Computed values

With r2SCAN meta-GGA, we obtain for an O atom (neighbours Zn at 1.90 Å (which has 5 O), Zn at 1.95 Å (4 O), Ga at 2.03 Å (6 O), In at 2.14 Å (6 O); 2.55 Å from the defect) at interstitial H (charge -1; as H on metal; nearest metals In at 1.8 Å, Zn at 2.0 Å, Zn at 2.5 Å, Ga at 3.2 Å and Zn at 3.2 Å) in amorphous InGaZnO4 (cooled at 270 K/ps) (remark: not checked against measurements; a learned potential made the glass; usually not the lowest form at this charge; includes a lasting rearrangement of the glass; without the cell's charged background, about 0.2 eV higher per unit of positive charge; with the core hole its sign may differ) a ΔEB(O 1s, initial state) with respect to the pristine-film O average of -0.81 eV and a ΔEB(O 1s, initial state) with respect to the same site in the defect-free cell of -0.94 eV.